The reaction H2 → H* + H* (dissociative adsorption) on adsorbate-free α-Al2O3(0001) surface (1.37 nm² simulation cell) was studied in transition-state theory on ωB97M-V//r2SCAN+rVV10 (remark: r2SCAN+rVV10 missed its lab check on barriers), where its base-10 logarithm of the per-site rate (s⁻¹, per free site) of barrier crossing from the gas at 1 Torr and 100 °C equals -6.0, its base-10 logarithm of the per-site rate (s⁻¹, per free site) of barrier crossing from the gas at 1 Torr and 200 °C equals -4.0, its base-10 logarithm of the per-site rate (s⁻¹, per free site) of barrier crossing from the gas at 1 Torr and 300 °C equals -2.7, its base-10 logarithm of the per-site rate (s⁻¹, per free site) of barrier crossing from the gas at 1 Torr and 400 °C equals -1.8 and its log10[k(100 °C)/s⁻¹], starting from the adsorbed state equals 0.2.

Within LAK on r2SCAN geometries, an O atom (bonded to 1 In, 1 Ga and 2 Zn; 3.52 Å from the defect) at an O vacancy (charge +2; the missing O was bonded to 3 In and 1 Ga; nearest metals In at 2.0 Å, In at 2.4 Å, In at 2.7 Å, Ga at 2.9 Å and In at 3.2 Å) in In-Ga-Zn oxide (amorphous, 4:2:3 metal atomic ratio) (remark: such values missed their lab check; a learned potential made the glass) is found to have a ¹⁷O C_Q of -2.74 MHz.

Within RPBE//r2SCAN+rVV10, the etch step *TaBr3 + *Br → TaBr4(g) (the Ta is an adatom, and takes Br from the terrace) on Ta(110) with 3.3×10¹⁴ Br/cm² on its terrace (in-plane supercell area: 1.23 nm2) (remark: not checked against measurements; its electronic state is in doubt; the open-shell product is less sure) is found to have a desorption energy (E_des) of the gas-phase product of 2.55 eV.

gaseous RuOI (name: iodooxoruthenium) was studied in ωB97M-V//ωB97X-D3(BJ) (remark: not checked against measurements; probably a little low, as the bonds to iodine come out too short), where its anion vertical electron detachment energy (VEDE) equals 3.09 eV.

cyclo[C(C(C)(CH3))CHCHC(CH2)CHCH]* + O* → cyclo[C(C(C)(CH2))CHCHC(CH2)CHCH]* + OH* on Ru(0001) was studied in RPBE//rev-vdW-DF2 (remark: the barrier may be too low, as DFT didn't follow the whole path), where its activation energy relative to the separately adsorbed reactants equals 1.59 eV.

AlH2(acac)/Ir(111) (acac: acetylacetonate) was studied in r2SCAN+rVV10//rev-vdW-DF2 (remark: the same calculation in rev-vdW-DF2 missed its lab check; a bond is so stretched that an adsorbate may be little more than its pieces), where its E_ad (negative = bound) equals -4.46 eV and its formation energy relative to Al(s), CH4(g), H2O(g) and H2(g) equals 0.46 eV.

monoclinic (P21/c) HfO2 with V on 6.25% of the cation sites and N on 3.12% of the anion sites (stress-free, one quasi-random Hf30V2O62N2 cell) was studied in GGA-PBEsol (remark: not checked against measurements), where its shortest edge length of the pseudo-cubic unit cell equals 5.094 Å, its length of the middle pseudocubic axis equals 5.150 Å and its longest pseudocubic lattice constant equals 5.269 Å.

aqueous Si-O scission with F⁻ as the etching species (SiF3-OSi(OH)3 cluster for SiO2) (microsolvated by 3 extra waters, 1 mol/L etchant, associative route) was studied in DLPNO-CCSD(T)/CBS//B3LYP-D4 plus ωB97M-V/SMD solvation (remark: this method missed its lab check), where its Gibbs free energy of association of the separated reactants into the reactant complex at 25 °C equals 21.3 kJ/mol, its Gibbs free energy at 25 °C of adduct intermediate Int1 referenced to the infinitely separated reactants equals -36.7 kJ/mol, its G_rel(TS2) at 25 °C (Si–O bond making, isolated reactants = 0) equals -6.9 kJ/mol, its second-intermediate free energy referenced to the free reactants (adduct, 25 °C) equals -21.7 kJ/mol, its relative free energy of TS3 (3 H transfers, 25 °C, isolated reactants = 0) equals 20.3 kJ/mol and its Int3 adduct free energy vs. free reactants (25 °C) equals -1.7 kJ/mol.

a superlattice of alternating (110) layers of perovskite SrTiO3 and CaHfO3 (1 and 1 cation planes in turn, stress-free, space group Ccc2, pseudocubic axes a ≤ b) was studied in DFT-LDA (remark: the same calculation in r2SCAN+rVV10 missed its lab check; the cell is polar, so this may be a frozen ferroelectric's response; omits the quantum motion that keeps real SrTiO3 non-polar), where its soft-mode frequency (E ∥ a) equals 88 cm-1, its polar soft-mode frequency ω_SM along b equals 88 cm-1, its frequency of the soft mode polarized along c equals 128 cm-1, its Δε_soft/ε_ion along a equals 0.11, its soft-mode share of the b-axis lattice permittivity equals 0.11 and its fraction of the c-axis ionic permittivity due to the soft mode equals 0.12.

An In atom (with a share of the trapped electrons; neighbours O at 2.04, 2.06, 2.17 and 2.36 Å; nearest metal Ga at 2.66 Å; 1.77 Å from the defect) at an O vacancy (charge 0; the missing O was bonded to 3 In and 1 Ga; nearest metals Ga at 1.6 Å, In at 1.8 Å, In at 2.4 Å, In at 2.7 Å and In at 3.4 Å) in In-Ga-Zn oxide (amorphous, 3:1:1 metal atomic ratio) was studied in r2SCAN meta-GGA (remark: not checked against measurements; a learned potential made the glass; with the core hole its sign may differ), where its initial-state In 1s core-level shift (CLS) from the mean In binding energy in the defect-free film equals 0.18 eV and its initial-state chemical shift of the In 1s XPS binding energy from the same atom's defect-free value equals -0.07 eV.

Within optB88-vdW//rev-vdW-DF2, the reaction of adsorbed NH3 with adsorbed I to give adsorbed NH2 and HI on silicon-terminated IrSi(011) (lattice constants b < a < c) (remark: the same calculation in rev-vdW-DF2 missed its lab check) is found to have an activation energy relative to the separately adsorbed reactants of 1.48 eV.

Within PBEsol on r2SCAN+rVV10 geometries, a free-standing (100) slab of polar orthorhombic (Pca21) ZrO2 with 6 cation layers (biaxially strained by +3%, bare surfaces, polar axis [001]) (remark: not checked against measurements) is found to have an excess energy of the equally strained parent bulk over the zero-strain bulk monoclinic polymorph (P21/c) of 143.3 meV per cation.

*CHNH2 → *NH2 + *CH on the Al-terminated (110) facet of Al3Ta was studied in harmonic transition-state theory on RPBE//rev-vdW-DF2, where its base-10 logarithm of the forward reaction rate constant in s⁻¹ at 200 °C equals 7.5, its base-10 logarithm of the forward reaction rate constant in s⁻¹ at 300 °C equals 8.6, its base-10 logarithm of the forward reaction rate constant in s⁻¹ at 400 °C equals 9.4 and its 300 °C reverse rate constant per site at unit coverages, log10(k/s⁻¹) equals -2.0.

gaseous ZrH(NHMe)3⁺ (doublet, cation of: hydridotris(methylamido)zirconium) was studied in ωB97X-D3(BJ), where its E_ZPE equals 4.532 eV.

a-SiO2/a-InGaZnO4 interface with a nearby oxygen vacancy (site with 1 In, 1 Si and 1 Zn neighbors in amorphous SiO2, 0.3 Å away from interface 1) was studied in HISS (remark: one site in one model; a nearby site is lower; a lower state of another sort isn't counted; not converged with the cell's size; the same calculation in HSE06 missed its lab check), where its (+2/0) charge transition level above the a-InGaZnO4 VBM equals 3.32 eV.

The reaction RuCpEt(CO)2 → Ru(C5H5)(CO)2* + Et* (opening one of the surface's Si-Si bonds; RuCpEt(CO)2 = dicarbonyl(cyclopentadienyl)(ethyl)ruthenium) on Si(100)-(2×1):H with one H per dimer atom (1.18 nm² slab cell, gas phase at 10 Pa) was studied in transition-state theory on optB88-vdW//r2SCAN+rVV10 (remark: r2SCAN+rVV10 missed its lab check on sticking probabilities; with estimated vibrations), where its log10 of the net rate per site in s⁻¹ at 150 °C, for this reaction in the absence of competing ones equals -17.9, its log10 of the net rate per site in s⁻¹ at 250 °C, for this reaction in the absence of competing ones equals -14.5, its log10 of the net rate per site in s⁻¹ at 350 °C, for this reaction in the absence of competing ones equals -12.2 and its log10 of the net rate per site in s⁻¹ at 450 °C, for this reaction in the absence of competing ones equals -10.6.

Within r2SCAN meta-GGA, an interstitial I atom (I_{i}) in W [Im-3m] (preferred site, I with 9 neighboring W, host W displaced from regular lattice positions) is found to have an energy quantum of the softest of the three localised iodine vibrations with the host held fixed of 21 meV, an I vibrational energy ħω (middle of three modes, frozen host lattice) of 34 meV and an energy of the highest of the three local vibrational modes of I in a frozen host lattice of 40 meV.

Within rev-vdW-DF2, SiClI3 on Co/Si-terminated CoSi(100) (remark: an adsorbate has partly split) is found to have a ΔZPE of adsorption of -0.01 eV, a net Bader charge of the adsorbate of -0.43 e, a ΔΦ_ads at an area of 1.17 nm² per adsorbate of 0.33 eV and a top harmonic vibrational frequency of the adsorbed species of 477 cm-1.

Within LAK + Boltzmann transport with a constant mean free path, B2 Ge1 Ir5 Mg2 [P4/mbm] (DFT-r2SCAN optimised crystal structure) (remark: the same calculation in r2SCAN missed its lab check; a component's sign depends on the scattering that is assumed; so anisotropic that a polycrystal's value can lie far from the mean) is found to have a low-field ordinary Hall constant at 295 K for a field applied along the a direction (positive if hole-like) of 3.85 ×10⁻¹⁰ m³/C, a low-field ordinary R_H (295 K, H ∥ c) of -1.06 ×10⁻¹⁰ m³/C and an orientationally averaged weak-field ordinary Hall coefficient at 295 K of 2.21 ×10⁻¹⁰ m³/C.

e + GaH(NH2) → H + Ga(NH2)+ + 2e (dissociative ionization, gas phase) was studied in CCSD(T)//ωB97X-D3(BJ) (remark: not checked against measurements), where its thermodynamic threshold (T = 0 K) equals 9.87 eV.

An O atom (bonded to 1 In and 2 Zn at 1.90 to 2.09 Å) in In-Ga-Zn oxide (amorphous, 2:1:3 metal atomic ratio) (pristine structure from quench run 2) was studied in r2SCAN with semicore states (remark: such values missed their lab check; a learned potential made the glass), where its ¹⁷O C_Q equals 3.12 MHz.

Within r2SCAN-D4//rev-vdW-DF2, solid Hf(C5Me5)(iPr-famd)Cl2 (molecular crystal, space group P212121, 4 formula units per primitive cell, hypothetical packing copied from the Zr analogue, an ordered model of a disordered crystal) (remark: the same calculation in rev-vdW-DF2 missed its lab check on differences between like compounds) is found to have an electronic sublimation energy (no vibrational corrections) of 115.8 kJ/mol, an enthalpy of sublimation at 298 K, estimated as the static sublimation energy minus 2RT of 110.9 kJ/mol and a D4 London dispersion contribution to the sublimation energy (no vibrations) of 71.2 kJ/mol.

Within ωB97M-V//ωB97X-D3(BJ), the gas-phase formation of HfHF3 and SiH3SiH2F from HfF4 and Si2H6 via ligand exchange (remark: not checked against measurements; the saddle lies below the separated products) is found to have a H(TS) − H(separated reactants) at 298 K on the singlet (S = 0) surface of 85.1 kJ/mol.

Within r2SCAN molecular dynamics, one impact of a neutral 6.8 eV Xe atom on uncovered Pt(111) substrate (polar angle of incidence 45°, impact parameters of 0.94 Å and 1.90 Å with respect to two first-layer Pt atoms, surface temperature 0 K, depth counted downward from the top host atom) (remark: one trajectory, not a mean) is found to have a distance between the projectile and the closest atom at time 1.3 fs of 4.46 Å, a distance between the projectile and the closest atom at time 24 fs of 3.83 Å, a distance between the projectile and the closest atom at time 44.4 fs of 3.29 Å, a distance between the projectile and the closest atom at time 64.8 fs of 2.80 Å, a distance between the projectile and the closest atom at time 85.7 fs of 2.42 Å and a distance between the projectile and the closest atom at time 103.9 fs of 2.31 Å.